Computed values

[r2SCAN] LuRu4B4 (space group I41/acd): interband imaginary permittivity ε″ at 3 eV = 18, interband imaginary permittivity ε″ at 5 eV = 8.7
[r2SCAN] SrY2Ir9 (space group R-3m): interband imaginary permittivity ε″ at 0.5 eV = 112, interband imaginary permittivity ε″ at 0.75 eV = 62, interband imaginary permittivity ε″ at 1 eV = 53, interband imaginary permittivity ε″ at 1.25 eV = 41, interband imaginary permittivity ε″ at 1.5 eV = 41, interband imaginary permittivity ε″ at 2 eV = 31